Computed values

titanium nitride (TiN), uniaxially strained by -3% along [001] / r2SCAN / lowest optical phonon at the zone centre (negative if imaginary) 503.2 cm⁻¹
AlCl3 (R-3c) / PBE / lowest optical phonon at the zone centre (negative if imaginary) 113.7 cm⁻¹ / mean electronic relative permittivity 3.688